First-principles data

| crystal | symmetry | system | functional | remark | result |
|---|---|---|---|---|---|
| a free-standing (-111) film of 6 cation layers cut from monoclinic (P21/c) HfO2 | - | bare, doped with 1 La for Hf and 1 F for O per 44 Å² cell, dopants in the middle layers | r²SCAN+rVV10 | not checked against measurements | solution energy (taking up hexagonal La2O3 and HF and giving off monoclinic HfO2 and H2O) 0.288 eV per La; size of the change in the vacuum-level discontinuity caused by doping 0.43 eV |
| zinc-blende Si₀.₅Ge₀.₅ | F-43m, no. 216 | phosphorus replacing germanium complexed with a hydrogen interstitial defect (P_Ge–Hᵢ), an ordered alloy, charge 0, atom: Si with 1 P at 2.31 Å and 3 Ge at 2.40 to 2.42 Å, 2.3 Å from the defect | PBEsol ΔSCF on r²SCAN geometries | such values missed their lab check; one k-point can split like atoms by about 0.3 eV; the frozen core may make Si's shifts 10 to 20% too large | E_B(Si 2p) − E_B(Si 2p, perfect crystal) 0.35 eV |
| the reaction Ti(CH3NCH2)(N(CH3)2)Cl2* → Ti(N(CH3)2)Cl2* + CH3NCH2* on Al-terminated γ-TiAl(110) | - | - | rev-vdW-DF2 | - | Ti-N bond length in the transition state (breaking bond) 3.36 angstrom; ν_imag of the transition state (magnitude, slab frozen) 125 cm-1; transition-state net Bader charge of the adsorbate -2.34 e; ΔE_ZPE‡ for the forward reaction -0.04 eV |
| gaseous Ti(SH)2 | - | name: bis(sulfanyl)titanium | ωB97M-V without VV10//ωB97X-D3(BJ) | not checked against measurements | mean static electronic polarizability volume α′ 13.8 Å3 |
| pre-reaction complex for the gas-phase abstraction reaction InCl₃ + SiH₃ → InCl₂ + SiH₃Cl | - | calculated as a doublet | PBE0-D3(BJ)//ωB97X-D3(BJ) | not checked against measurements | enthalpy at 298 K with respect to the infinitely separated reactants -50.7 kJ mol⁻¹ |
| Sn-doped monoclinic HfO₂ (P21/c) with 6.25% of cation sites doped and uncompensated O vacancies on 3.12% of O sites | - | cell and ions relaxed to zero stress, single Hf₃₀Sn₂O₆₂ SQS cell | r²SCAN+rVV10 | - | monoclinic angle 98.7 degrees; cell volume divided by the number of cation sites 34.14 Å3 |
| Al₃Sc (L12, Cu3Au structure type), Σ5 (210)[001] symmetric tilt GB, Ag on Sc site | - | solute on the most highly compressed Sc site, 1.12 nm² of boundary per solute atom | DFT-r2SCAN | not checked against measurements; the solute relaxes over 1 Å off that site | segregation energy from substitutional solution in the Al₃Sc bulk (negative when the solute is bound) -1.06 eV |
| amorphous Ta2O5 with 4.7 OH per nm² | - | reaction O-H* + O-Hf(NMe2)3* → (O)2Hf(NMe2)2* + HNMe2 (later ligand exchange; following O-H* + Hf(NMe2)4 → O-Hf(NMe2)3* + HNMe2; the grafted Hf is bonded to one O and one OH of the surface), 1.27 nm² cell | r²SCAN+rVV10 | one patch of a glass that a learned potential made | interatomic distance of the newly created Hf-O bond in the reaction product 1.99 angstrom |
| Be-Sn co-doped wurtzite AlN with 4.17% Be and 4.17% Sn on the cation sites | - | cell and ions relaxed to zero stress, single Al₄₄Be₂Sn₂N₄₈ SQS cell | DFT (LDA) | - | open-circuit LA velocity along c, v_L^D 10.52 km/s |
| ZrCp(NMe2)3 adsorbed on amorphous Si3N4 with 4.3 NH2 and 4.3 NH per nm² | - | coverage 0.86 per nm², intact | r²SCAN+rVV10 | partly dissociated, with a bond stretched by over 18%; one small patch, and a learned potential made the glass; the surface is metastable, as it has a lower form; a bond of the surface opens | slab deformation energy 2.67 eV; molecular deformation energy on adsorption 1.97 eV; interaction energy between the deformed adsorbate and the deformed surface -6.24 eV; adsorption energy contribution from nonlocal vdW correlation -0.87 eV |
| H₂* → 2 H* on Hf/N-terminated HfN(100) | - | - | r²SCAN+rVV10//rev-vdW-DF2 | the same calculation in rev-vdW-DF2 missed its lab check; the program warned about an electronic state | transition-state energy relative to the adsorbed reactant 0.45 eV; E_TS relative to the gas-phase reactant 0.23 eV |
| Sc-doped wurtzite GaN with Sc on 16.7% of cation sites | - | (0001) film, ε_xx = ε_yy = -3%, single SQS cell (Ga₄₀Sc₈N₄₈), lowest unconstrained switching pathway found, 48 f.u. switched | DFT-r2SCAN | not checked against measurements | switching barrier E_b 109.3 meV per formula unit |
| isolated neutral Na–Xe diatomic system | - | vs. E_cm, classical scattering on the repulsive part of V(r), lowest state found | scalar-relativistic MP2 | not checked against measurements; the basis may hold a barely bound electron too tightly | MTCS at 3000 eV 0.526 Å² |
| reaction Ru(cyclo[C(CHCH3)CHCHCHCH])(EtCp)* → Ru(EtCp)* + cyclo[C(CHCH3)CHCHCHCH]* on Ru/Si-terminated CsCl-type RuSi(110) | - | - | r²SCAN+rVV10//rev-vdW-DF2 | the same calculation in rev-vdW-DF2 missed its lab check | transition-state energy relative to the adsorbed reactant 0.25 eV |
| H atom transfer from adsorbed SiH₂N(CH₃)₂ to the Si-terminated (112) surface of tetragonal MoSi₂, leaving SiHN(CH₃)₂* | - | - | harmonic transition-state theory on r²SCAN+rVV10//rev-vdW-DF2 | the same calculation in rev-vdW-DF2 missed its lab check on barriers; the surface itself rearranges | log10 of the reverse reaction rate per site in s⁻¹ at unit coverages and 300 °C 5.3 |
| amorphous In-Ga-Zn oxide (In:Ga:Zn = 3:1:1) | - | O atom (bonded to 2 In and 1 Ga; to 2 In and 2 Ga without the defect; 3.35 Å from the defect) at an O vacancy (charge 0; the missing O was bonded to 2 In and 1 Zn; nearest metals In at 2.0 Å, Zn at 2.1 Å, In at 2.6 Å, In at 2.7 Å and Ga at 3.4 Å) | DFT-r2SCAN | not checked against measurements; a learned potential made the glass; it may ionize in a larger cell; with the core hole its sign may differ | initial-state chemical shift of the O 1s binding energy from its mean in the defect-free film -0.09 eV; initial-state O 1s core-level binding energy shift relative to the same atom in the defect-free structure -0.04 eV |